First-principles data

When Hg2GeSiBi4 (I-4) is calculated with AM05, the formation energy per atom is 0.22 eV/atom. We ran r2SCAN+D3(BJ) on Ga2AlAs2P (Cm) (remark: doubtful: it includes the strain energy of another functional's geometry) and found that its formation energy per atom is -0.51 eV/atom.